[PW6B95-D3(BJ)//ωB97X-D3(BJ)] ligand-exchange pathway from MoCl₅ + AlH₃ to MoHCl₄ + AlH₂Cl in the gas phase (remark: not checked against measurements): enthalpy change from reactants to products at 298 K = -102.6 kJ mol⁻¹
[DFT (r2SCAN)] H interstitial in amorphous Ga₂O₃, q = +1, H attached to an O that binds Ga at 1.88 Å and 2.08 Å, with the second-nearest O 1.73 Å from H (remark: a learned potential made the glass; this method's wavenumbers just missed their lab check): harmonic ν(O-H) = 3434 cm^-1, O–H bond distance = 0.977 angstrom, Bader charge of the hydrogen atom = 0.60 e
[HSE06+rVV10 on r2SCAN+rVV10 geometries] one Ta atom on free-standing monolayer 1T-PtS2 with two S vacancies, one in each face and as close as they can be (remark: not checked against measurements; may not be converged; the empty opening is metastable; a lower state that displaces an atom of the sheet isn't counted): activation energy for penetration of the sheet from its lowest-energy site = 1.73 eV
[HSE06 on r2SCAN geometries] a-InGaZnO (In:Ga:Zn = 1:4:1), Ga atom (neighbours O at 1.81, 1.86, 1.87 and 2.00 Å; nearest metal Ga at 2.88 Å; 2.45 Å from the defect) at an O vacancy (charge +2; the missing O was bonded to 1 In and 2 Ga; nearest metals Ga at 2.4 Å, In at 2.5 Å, Ga at 2.9 Å, Ga at 2.9 Å and Ga at 3.3 Å) (remark: such values missed their lab check; a learned potential made the glass): ⁷¹Ga quadrupolar coupling constant C_Q = 53.6 MHz, asymmetry parameter of the nuclear quadrupole interaction = 0.47
[r2SCAN+rVV10] Mo(110) (clean surface), reaction Ru(EtCp)(dmpd) → Ru(dmpd)* + EtCp* (Ru(EtCp)(dmpd) = (2,4-dimethylpentadienyl)(ethylcyclopentadienyl)ruthenium), 1.12 nm² of surface per supercell (remark: this method missed its lab check on barriers; a higher saddle may lie on the way; crowded by its periodic images; the adsorbed molecule has a nearly broken bond): E_TS − E_IS, with the adsorbed state as initial state (IS) = 2.02 eV
[r2SCAN ΔSCF on r2SCAN+rVV10 geometries] amorphous Al₂O₃ with 7.2 OH groups/nm², surface Al atom (bonded to 4 O, and to O of the adsorbate; 1.2 Å below the adsorbate-free surface's top heavy atom) beside adsorbed atomic O, surface concentration Γ = 0.90 nm⁻² (remark: one small patch, and a learned potential made the glass; the surface is metastable, as it has a lower form; at best metastable, as a reacted form is lower; a bond of the surface opens): ΔBE(Al 2p3/2) vs. the substrate peak = -0.11 eV, initial-state part of BE(Al 2p3/2) − BE(substrate Al 2p3/2) = -0.45 eV, final-state (screening) contribution to the Al 2p3/2 binding energy shift from the substrate line = 0.34 eV
[DFT (r2SCAN)] t-phase HfO₂ (space group P42/nmc), lattice-matched to the polar phase's (001) plane under 0% biaxial strain, in its own preferred orientation by energy (remark: not checked against measurements): direction-averaged optical permittivity = 4.72
[LAK on r2SCAN geometries] InGaZnO₄ in a low-density amorphous state at 5.53 g/cm³, O atom (neighbours Ga at 1.90 Å (which has 4 O), Zn at 2.09 Å (4 O), In at 2.14 Å (4 O), In at 2.58 Å (6 O); 4.12 Å from the defect) at an O vacancy holding one H (charge 0; as H on metal; the missing O was bonded to 1 In, 1 Ga and 1 Zn; nearest metals Zn at 1.8 Å, In at 2.4 Å, Ga at 2.8 Å, In at 3.2 Å and Zn at 3.4 Å) (remark: not checked against measurements; a learned potential made the glass; it may ionize in a larger cell; this form is never the stable one in HSE06): isotropic ¹⁷O hyperfine constant a_iso = -69.6 MHz, ¹⁷O hyperfine principal value (smallest in magnitude) = -60.7 MHz, intermediate-magnitude principal value of the ¹⁷O hyperfine tensor = -60.9 MHz, ¹⁷O hyperfine principal value (largest in magnitude) = -87.2 MHz
[DFT (r2SCAN)] polar Pca2₁ ZrO₂ containing Nd on 6.25% of cation sites together with compensating O-site vacancies on 1.56% of O sites, (001) growth plane, +2% biaxial strain, disorder represented by a single quasi-random Zr₃₀Nd₂O₆₃ supercell (remark: not checked against measurements; 4f levels left out): calculated bandgap (counting any defect levels) = 3.78 eV
[PBEsol (partly with r2SCAN force constants) + T-matrix and Boltzmann transport] 4H-SiC (P63mc), Zr on Si's site, 4H polytype, quasi-cubic (k) Si site, neutral, 1e20 defects/cm³ (remark: the same calculation in r2SCAN missed its lab check; from a small supercell, whose images affect the defect strongly): mean phonon scattering rate at 2 THz due solely to defect-induced IFC changes = 0.43 ns⁻¹, mean phonon scattering rate at 3 THz due solely to defect-induced IFC changes = 2.6 ns⁻¹, mean phonon scattering rate at 4 THz due solely to defect-induced IFC changes = 11 ns⁻¹, mean phonon scattering rate at 6 THz due solely to defect-induced IFC changes = 170 ns⁻¹, mean phonon scattering rate at 8 THz due solely to defect-induced IFC changes = 110 ns⁻¹, mean phonon scattering rate at 12 THz due solely to defect-induced IFC changes = 35 ns⁻¹
[rev-vdW-DF2//r2SCAN+rVV10] hexafluorobutadiene adsorbed on amorphous Si3N4 with 4.3 NH2 and 4.3 NH per nm², coverage 0.86 per nm², reacted: split into C4F5 (on N) and F (on Si), 1 C-F bond opened (remark: not checked against measurements; one small patch, and a learned potential made the glass; the surface is metastable, as it has a lower form; other products may be lower): reactive adsorption energy from the gas (negative if exothermic) = -2.44 eV
[HSE06-D3(BJ)//r2SCAN+rVV10] anatase TiO₂(001) hydroxylated to 4.7 terminal OH per nm², etch step *Ti + *OH + HBr(g) → *Ti-Br + H2O(g) (HBr turning OH into H2O), periodic surface cell, 1.28 nm² in area (remark: not checked against measurements; a better way to the gas may need less): product desorption energy = 1.88 eV
[HSE06 ΔSCF on r2SCAN+rVV10 geometries] α-cristobalite SiO2(101) with 4.9 single silanols per nm², C atom (in C2H8NSi; bonded to 3 H and N; one of 2 alike) of the adsorbed product of the step O-SiH(NMe2)2* → O-SiH2(NMe2)* + MeN=CH2 (earlier: SiH(NMe2)3 binds at O-H and loses NMe2 as HNMe2), coverage 0.61 per nm² (remark: its lab check passed, but had no case like this; the product may have lower forms): C 1s binding energy (referenced to the vacuum level of the adsorbate-free surface, calibrated to one measured line) = 291.41 eV
[r2SCAN with semicore states] amorphous In-Ga-O with In:Ga = 1:5, Ga atom (bonded to 5 O at 1.91 to 1.98 Å), defect-free quenched configuration #2 (remark: such values missed their lab check; a learned potential made the glass): ⁷¹Ga quadrupolar coupling constant C_Q = 27.1 MHz
[transition-state theory on CCSD(T)//PBE0-D3(BJ) with Lindemann falloff] gas-phase reaction vtms → Si(CH2)(CH3)2 + C2H4, vtms: vinyltrimethylsilane, SiC5H12 (remark: the same calculation in ωB97M-V missed its lab check on main-group rates): log₁₀ of the unimolecular rate constant k_uni (s⁻¹) at 300 °C in 100 Pa of N₂ = -19.5
[ωB97X-D3(BJ)] gas-phase reaction MoF6 + Si(CH3)(OSiH3)3 → Mo(CH3)F5 + SiF(OSiH3)3, second reactant: a molecular model of a methyl; surface modeled: a low-k organosilicate: S(TS) − S(separated reactants) at 298 K and 1 bar on the singlet spin surface = -203.3 J/(mol K), ZPE(TS) − ΣZPE(isolated reactants) for the singlet path = 6.4 kJ mol⁻¹